First-principles data

orthorhombic Li2B2S5 (space group Cmcm)
functional: r2SCAN with independent particles and HSE06's gap, at long wavelengths
IPA birefringence Δn(0) in the static limit: 0.428
zero-frequency IPA refractive index n(0): 2.05

YPtSi (space group Pnma)
functional: r2SCAN+rVV10, from the optical spectrum
Drude plasma frequency: 4.17 eV

monoclinic Hg3BrF5 (space group Cm)
functional: r2SCAN+D4
E_nonpolar − E_polar: 91.1 meV/atom
polarization switching barrier: 94.0 meV/atom

monoclinic palladium(II) chloride (PdCl2) (space group C2/m), temperature: 300, bands: hse06, carriers: holes, doping: 19
functional: strained cells' levels (r2SCAN, without spin-orbit coupling)
deformation potential E_def of the valence band: 1.1 eV

trigonal Ca10V6O25 (space group P-3), non-spin-polarized
functional: r2SCAN
heat of formation: -3.1 eV/atom

AcB6 (space group Pm-3m), species: O2
functional: r2SCAN
energy liberated on incorporation of O2: 8.86 eV per molecule
O2 mass uptake (step 1): 21.0 %

monoclinic strontium azide (Sr(N3)2) (space group C2/m)
functional: r2SCAN+rVV10
density: 2.74 g/cm^3
energy of cohesion: 4.63 eV/atom
experiment: Sr(N3)2 (Fddd): density 2.73 g/cm³

rhombohedral TiTa6W (space group R3m)
functional: r2SCAN+rVV10
density: 15.71 g/cm^3
energy of cohesion: 7.91 eV/atom
N(EF): 1.158 per eV per atom

Ba4LaSbTe4 (space group I4/mmm)
functional: r2SCAN+rVV10 with independent particles and HSE06's gap
high-frequency dielectric constant ε∞ in the independent-particle approximation: 7.57
difference in optical absorption threshold between polarizations: 0.88 eV
photovoltaic efficiency limit for an absorber thickness of 500 nm: 22.1 %
absorption coefficient at 589 nm: 9.59 per μm

hexagonal HfRhSi (space group P-62m)
functional: a learned potential, harmonic, on a structure that the potential relaxed and DFT didn't
MLIP-predicted lowest ω_opt(Γ) (< 0 if imaginary): 85 cm⁻¹
highest Γ-point phonon frequency without LO-TO splitting (machine-learning potential): 375 cm⁻¹
lowest cell-doubling zone-boundary phonon frequency (MLIP, imaginary modes shown as negative): 71 cm⁻¹
largest imaginary phonon frequency from a machine-learning potential (given as negative, 0 if none): 0 cm⁻¹
upper limit of the phonon spectrum predicted by an ML potential: 391 cm⁻¹
⟨ωph⟩ (ML potential): 207 cm⁻¹

CsSrF3 (space group Pm-3m)
functional: GW (G₀W₀@r2SCAN)
theoretical E_gap: 10.5 eV

monoclinic ammonium lanthanum sulfate (NH4La(SO4)2) (space group P21/m)
functional: r2SCAN
magnetic moment: 0.0 Bohr magnetons per atom

Cs3Na3As2 (space group R-3m)
functional: r2SCAN+rVV10
heat of formation: -0.5 eV/atom

tetragonal FeNiSn4 (space group I422)
functional: r2SCAN
magnetic moment: 0.0 Bohr magnetons per atom

rhombohedral In3AsSe2S (space group R3m)
functional: r2SCAN
electronic part of the relative permittivity at the r²SCAN level: 9.01

monoclinic Rh2SiP (space group P21/m)
functional: PBEsol
volume: 14 Å3/atom